Within SCAN, cadmium substituting for gold in AgAu4Y (F-43m, no. 216) (1/16 substitution) is found to have a near-Fermi-level density of states (DOS, window half-width ≈ 0.4 eV) of 0.448 states/eV per atom. Al3InSb2Bi2 (Fmm2, no. 42) was studied in optB88-vdW, where its average volume per atom equals 29.7 Å³/atom. A neutral ruthenium antisite on the tellurium site in RuTe2 (Pa-3, no. 205) (24-atom supercell) was studied in optB86b-vdW, where its calculated energy separation between the highest filled and lowest empty states equals 0.000 eV. Within r²SCAN, the (110) surface plane of Au4Ti (I4/m, no. 87) (9.1 Å thick film) is found to have a surface energy σ of 1.29 J/m². Molybdenum substituting for niobium in NbLuSe4 (P-6m2, no. 187) (-1% biaxial strain in the (0001) plane, 1/4 doping) was studied in r2SCAN+D3(BJ)-ATM (remark: doubtful), where its near-Fermi-level density of states (DOS, window half-width ≈ 0.4 eV) equals 0.701 states/eV per atom. Within LDA, AlSiGeTaO8 (I-4m2, no. 119) is found to have a highest Γ-point phonon frequency of the simulation cell of 1054 cm⁻¹. Within LAK, a sheet of YCl3 (C2/m) (2 layers) (remark: doubtful) is found to have a mh* (harmonic average over directions) of 4.812 m0. In substituting for Cd (next to 3 S and 1 Se) in Cd2SSe (P3m1) (1 in 18) was studied in GGA-PBEsol, where its lattice parameter a equals 4.232 Å, its cell length c equals 6.898 Å, its mean dopant-site bond length (CN = 4) equals 2.581 Å and its atomic volume change ΔΩ/Ω0 equals 0.986 %. The (001) surface plane of monoclinic HfO2 (P21/c, no. 14) (5.3 Å thick film) was studied in GGA-PBE, where its ionisation energy equals 7.04 eV. A 2D slab of Bi4Sb2Te9 was studied in r²SCAN, where its calculated band gap equals 1.04 eV. Pb6Sn2Se5Te2S (Pm, no. 6) was studied in GGA-PBEsol, where its ρ equals 7.713 g/cm3, its mean nearest-neighbour (NN) spacing equals 2.953 Å, its lattice parameter a equals 8.707 Å, its lattice constant b equals 4.326 Å, its cell length c equals 12.36 Å and its conventional-cell β equals 90.64 °. Within HSE06, chalcopyrite SnCdP2 is found to have a calculated band gap of 1.02 eV. When it is measured, the band gap is 1.16 eV (chalcopyrite). A neutral Ga vacancy (site 2 of 3) in Ga3AlAsSb3 (R3m) (under -1.5% of biaxial strain in the (0001) plane (on the ordered crystal's own axes), 32-atom cell) was studied in GGA-PBEsol, where its average displacement of first-nearest-neighbor atoms away from the defect site equals -0.377 Å and its maximum host-atom displacement equals 0.377 Å. A (001) film of NiCu6 (about 8 Å thick ({311} on the underlying cubic axes)) was studied in GGA-PBEsol, where its near-Fermi-level density of states (DOS, window half-width ≈ 0.2 eV) equals 0.436 states/eV per atom. Within GGA-PBE, a (100) thin film of ordered Hf0.5Zr0.5Si (roughly 11 angstroms thick, using the ordered phase's crystallographic axes, outermost zirconium atoms replaced by scandium) is found to have a workfunction of 3.55 eV. Sn3HfC4 (P-43m, no. 215) was studied in GGA-PBE, where its mh* (harmonic average over directions) equals 0.758 m0, its GH equals 65.78 GPa, its Young's modulus E in the Hill approximation equals 168.7 GPa, its highest Γ-point phonon frequency of the simulation cell equals 696.4 cm⁻¹ and its HfC–SnC mixing energy (F-43m endmembers as reference) equals 55.66 meV per atom.